DFT results

| Crystal | Symmetry | Functional | Calculated widest gap near the Fermi level [eV] | Calculated gap between filled and empty levels [eV] |
|---|---|---|---|---|
| orthorhombic InGaSe2 | Pmma | DD-r2SCANH | 1.811 | 1.811 |